When the etch step H2O2(g) → H2O (near the surface, with no covalent bond to it) + O (on a further Si and a further H), with the surface's Si-H parted (the first reaction of H2O2 near the Si-H end group's bond of (*Si)3SiH) on Si(111), with one H on each top Si atom (1.15 nm² cell) is calculated with rev-vdW-DF2//r2SCAN+rVV10 (remark: r2SCAN+rVV10 missed its lab check on barriers; another bond may react more easily), the activation barrier (from the adsorbed state) is 0.72 eV, the transition-state energy (relative to the separated reactants) is 0.55 eV, the reverse barrier is 4.83 eV and the overall barrier (largest rise from any state to a later one) is 0.72 eV.
We ran ωB97M-V//r2SCAN+rVV10 on the reaction O-H* + TaCl5 → O-TaCl4* + HCl (first ligand exchange) on α-cristobalite SiO<sub>2</sub>(101) terminated by 4.9 non-geminal single silanol groups per nm² (periodic surface cell, 1.63 nm²) (remark: r2SCAN+rVV10 missed its lab check on barriers) and found that its activation barrier (from the adsorbed state) is 0.46 eV, its transition-state energy (relative to the separated reactants) is -0.74 eV, its reverse barrier (from an intermediate) is 0.42 eV and its overall barrier (largest rise from any state to a later one, desorption included) is 0.57 eV.
When the reaction O-H* + Ru(tmm)(CO)3 → O-Ru(CO)3(tmm·H)* (Ru(tmm)(CO)3 = tricarbonyl(trimethylenemethane)ruthenium) at a full inhibitor layer of (dimethylamino)trimethylsilane (bound by SiMe3(NMe2) + H* → SiC3H9* + C2H7N; 2.7 per nm²), less one molecule per cell, on model native oxide of Mo: a-MoO<sub>3</sub>, 4.1 OH nm⁻² (simulation cell cross-section 1.46 nm²) is calculated with HSE06-D3(BJ)//r2SCAN+rVV10 (remark: not checked against measurements; a structure isn't fully relaxed; from a constrained structure, not a true saddle; one patch of a glass that a learned potential made), the activation barrier (from the adsorbed state) is 0.84 eV.
We ran optB88-vdW//r2SCAN+rVV10 on the reaction N-H* + SiH2I2 → N-SiH2I* + HI on amorphous Si<sub>3</sub>N<sub>4</sub> with surface densities of 4.3 NH<sub>2</sub> and 4.3 NH per nm² (simulation cell cross-section 1.16 nm²) (remark: r2SCAN+rVV10 missed its lab check on barriers; its edge-sharing tetrahedra may be unusually reactive; one patch of a glass that a learned potential made; the adsorbed molecule has a nearly broken bond; the slab has a lower form) and found that its activation barrier (from the adsorbed state) is 0.40 eV.
We ran RPBE//r2SCAN+rVV10 on the reaction Si2Cl6 → Si(SiCl3)Cl2* + Cl* on clean (111) surface of copper (simulation cell cross-section 0.88 nm²) (remark: r2SCAN+rVV10 missed its lab check on barriers; a lower, reacted state exists) and found that its activation barrier (from the adsorbed state) is 1.37 eV.
We ran RPBE//r2SCAN+rVV10 on the etch step (*Ge)SiF3 + HF(g) → *GeH + SiF4(g) (HF breaking the last Si-Ge back bond; once the site has reacted with 2 HF) on Si<sub>0.5</sub>Ge<sub>0.5</sub>(100) 2×1 with a single H bonded to each dimer atom (four-coordinate silicon site, initial bond distances 1.58, 1.59 and 1.59 Å to fluorine and 2.37 Å to germanium, 1.22 nm² cell) (remark: r2SCAN+rVV10 missed its lab check on barriers; one random arrangement of the alloy) and found that its activation barrier (from the adsorbed state) is 1.54 eV, its transition-state energy (relative to the separated reactants) is 1.53 eV and its reverse barrier (from the adsorbed products) is 2.89 eV.
When the etch step *HfF3 + HF(g) → *HfF3-F + H (on 1 O) (HF splitting its H-F bond; once the site has reacted with 3 HF) on adsorbate-free amorphous HfO<sub>2</sub> (1.19 nm^2 surface supercell) is calculated with RPBE//r2SCAN+rVV10 (remark: not checked against measurements; a higher saddle may lie on the way; a lower path may exist; one patch of a glass that a learned potential made), the activation barrier (from the adsorbed state) is 0.83 eV and the transition-state energy (relative to the separated reactants) is 0.54 eV.
We ran RPBE//r2SCAN+rVV10 on the etch step *NbBr + *Br → NbBr2(g) (the Nb is an adatom, and takes Br from the terrace) on Nb(110) with 3.3 Br per nm² on its terrace (1.23 nm² cell) (remark: not checked against measurements) and found that its activation barrier is 0.01 eV and its reverse barrier (from the adsorbed products) is 0.13 eV.
When the reaction Si-Si + H2O → Si-OH + H-Si of one molecule with one Si-Si bond in amorphous Si<sub>40</sub>O<sub>70</sub> (SiOₓ, x = 1.75) (bond with the minimum transition-state energy among those sampled) is calculated with r2SCAN on r2SCAN+rVV10 geometries (remark: barely checked against measurements; the glass is a bond-switching model; probably about 0.2 eV too low, to judge by coupled cluster on molecules), the activation barrier (from the molecule's lowest state beside the bond) is 2.05 eV.
We ran ωB97M-V//r2SCAN+rVV10 on the ligand transfer F* + AlCl(CH3)2 → Cl* + AlF(CH3)2, which hands Cl to a top Zr atom (originally bonded to 6 F) on β-ZrF<sub>4</sub> (100) surface (1.54 nm^2 surface supercell) (remark: r2SCAN+rVV10 missed its lab check on barriers; a higher saddle may lie on the way; a lower path may exist) and found that its activation barrier (from the adsorbed state) is 0.28 eV, its transition-state energy (relative to the separated reactants) is -1.46 eV, its reverse barrier (from the adsorbed products) is 0.22 eV and its overall barrier (largest rise from any state to a later one, desorption included) is 1.80 eV.
When the reaction BH3(g) → BH2* + H* (dissociative adsorption) at the two atoms of one dimer (bare Ge and bare Ge) on bare Ge(001)-(2×1) surface, biaxial strain −3.0% (periodic surface cell, 2.41 nm²) is calculated with rev-vdW-DF2//r2SCAN+rVV10 (remark: r2SCAN+rVV10 missed its lab check on barriers), the activation barrier (from the adsorbed state) is 0.19 eV and the transition-state energy (relative to the separated reactants) is -0.97 eV.
When the reaction HfCp2Me2 → C12H15Hf* + H* (by C-H scission, with the H going to the surface's N; HfCp2Me2 = bis(cyclopentadienyl)dimethylhafnium) on clean (100) surface of TiN (simulation cell cross-section 1.16 nm²) is calculated with optB88-vdW//r2SCAN+rVV10 (remark: r2SCAN+rVV10 missed its lab check on barriers), the activation barrier (from the adsorbed state) is 1.09 eV and the transition-state energy (relative to the separated reactants) is 0.10 eV.
When the reaction O-H* + Ru(EtCp)(NC4H4) → O-Ru(EtCp)* + pyrrole (Ru(EtCp)(NC4H4) = (ethylcyclopentadienyl)(pyrrolyl)ruthenium) on amorphous Al2O3 with 7.2 OH per nm² (1.11 nm² cell) is calculated with rev-vdW-DF2//r2SCAN+rVV10 (remark: r2SCAN+rVV10 missed its lab check on barriers; a lower path may exist; one patch of a glass that a learned potential made; the slab has a lower form), the activation barrier (from the adsorbed state) is 1.78 eV and the transition-state energy (relative to the separated reactants) is -0.06 eV.
When the reaction SiHCl(g) + H* → SiH2Cl* (insertion in a surface bond) at a surface Si atom at a step's edge on stepped H-terminated 4H-SiC(000-1) surface with bilayer-high steps (periodic surface cell, 2.62 nm²) is calculated with r2SCAN+rVV10 (remark: not checked against measurements), the activation barrier (from the adsorbed state) is 0.40 eV, the transition-state energy (relative to the separated reactants) is -0.53 eV and the reverse barrier is 1.65 eV.
We ran optB88-vdW//r2SCAN+rVV10 on the reaction Ru(EtCp)2 → C14H17Ru* + H* (by C-H scission; Ru(EtCp)2 = bis(ethylcyclopentadienyl)ruthenium) on clean (110) surface of molybdenum (simulation cell cross-section 1.12 nm²) (remark: r2SCAN+rVV10 missed its lab check on barriers; crowded by its periodic images; the adsorbed molecule has a nearly broken bond) and found that its activation barrier (from the adsorbed state) is 0.30 eV.
When the etch step NF3(g) → 3 F (each on 3 Ti) + N (on 3 Ti) (NF3 breaking its N-F bond) on bare titanium (0001) facet (1.19 nm^2 surface supercell) is calculated with r2SCAN+rVV10 (remark: not checked against measurements; r2SCAN+rVV10's magnetism here may be an artefact), the activation barrier (from the adsorbed state) is 0.04 eV, the transition-state energy (relative to the separated reactants) is -0.25 eV, the reverse barrier is 17.57 eV and the overall barrier (largest rise from any state to a later one) is 0.04 eV.
We ran optB88-vdW//r2SCAN+rVV10 on the reaction Ru(PhEt)(Et-chd) → C16H21Ru* + H* (by C-H scission; Ru(PhEt)(Et-chd) = (1-ethyl-1,4-cyclohexadiene)(ethylbenzene)ruthenium) on clean (111) surface of platinum (simulation cell cross-section 1.07 nm²) (remark: r2SCAN+rVV10 missed its lab check on barriers; crowded by its periodic images; its electronic state is in doubt; the adsorbed molecule has a nearly broken bond) and found that its activation barrier (from the adsorbed state) is 0.99 eV.
When the reaction Ru(dmpd)2 → C14H21Ru* + H* (by C-H scission; Ru(dmpd)2 = bis(2,4-dimethylpentadienyl)ruthenium) on amorphous WO<sub>3</sub> with 4.1 × 10¹⁴ OH/cm² (model of W native oxide) (simulation cell cross-section 1.46 nm²) is calculated with rev-vdW-DF2//r2SCAN+rVV10 (remark: r2SCAN+rVV10 missed its lab check on barriers; a higher saddle may lie on the way; an unconfirmed saddle; one patch of a glass that a learned potential made), the activation barrier (from the adsorbed state) is 1.94 eV and the transition-state energy (relative to the separated reactants) is 0.91 eV.
When the reaction C5H14NSi* + NH3 → SiMe3(NMe2) + NH2* at a full inhibitor layer of (dimethylamino)trimethylsilane (bound by SiMe3(NMe2) → SiC5H14N* + ½ H2; 2.0 per nm²) on clean (110) surface of tungsten (simulation cell cross-section 1.48 nm²) is calculated with optB88-vdW//r2SCAN+rVV10 (remark: r2SCAN+rVV10 missed its lab check on layers' densities and losses; includes a rearrangement of the surface), the activation barrier (from the adsorbed state) is 1.21 eV.
We ran HSE06-D3(BJ)//r2SCAN+rVV10 on the reaction P (adatom) + Ge (top layer) → P (top layer) + Ge (adatom) (an adatom's exchange into the top layer) on 2×1 reconstruction of the clean Ge(001) surface (periodic surface cell, 2.56 nm²) (remark: not checked against measurements; its electronic state is in doubt) and found that its activation barrier is 0.55 eV and its reverse barrier is 0.61 eV.
When the reaction Mo(CO)5* + H2 → Mo(CO)5(H2) (which leaves the surface) on AlN(0001), with NH2 on three in four of the top Al atoms and NH3 on the rest, carrying the product of Mo(CO)6 → Mo(CO)5* + CO (1.00 nm² cell) is calculated with ωB97M-V//r2SCAN+rVV10 (remark: not checked against measurements; the polar slab has an unscreened field), the activation barrier (from the adsorbed state) is 0.91 eV, the transition-state energy (relative to the separated reactants) is 0.82 eV, the reaction energy (from the separated reactants to the adsorbed products) is 0.20 eV, the reaction energy (from the separated reactants to the separated products) is 0.70 eV and the desorption energy of the gaseous product is 0.50 eV.
When the etch step NF3(g) → F (on 1 Al) + NF2 (on 2 Al) (NF3 breaking its N-F bond) on bare aluminum (111) facet (1.10 nm^2 surface supercell) is calculated with RPBE//r2SCAN+rVV10 (remark: not checked against measurements), the activation barrier (from the adsorbed state) is 0.09 eV, the transition-state energy (relative to the separated reactants) is 0.14 eV, the reverse barrier is 3.37 eV and the overall barrier (largest rise from any state to a later one) is 0.14 eV.
We ran RPBE//r2SCAN+rVV10 on the reaction Mo(NMe2)4 → C8H23MoN4* + H* (by C-H scission; Mo(NMe2)4 = tetrakis(dimethylamido)molybdenum) on clean (0001) surface of ruthenium (simulation cell cross-section 1.01 nm²) (remark: r2SCAN+rVV10 missed its lab check on barriers; crowded by its periodic images) and found that its activation barrier (from the adsorbed state) is 0.38 eV and its transition-state energy (relative to the separated reactants) is 0.41 eV.
We ran r2SCAN+rVV10 on the reaction Si2H6(g) → SiH3* + SiH3* (dissociative adsorption) at the two atoms of one dimer (bare Ge and bare Ge) on otherwise H-covered Si0.75Ge0.25(001)-2×1, strained to the lattice of Si (−1.0%) (2.36 nm² cell) (remark: this method missed its lab check on barriers; one random arrangement of the alloy) and found that its activation barrier (from the adsorbed state) is 0.36 eV, its transition-state energy (relative to the separated reactants) is -0.07 eV, its reverse barrier is 2.14 eV and its overall barrier (largest rise from any state to a later one) is 0.36 eV.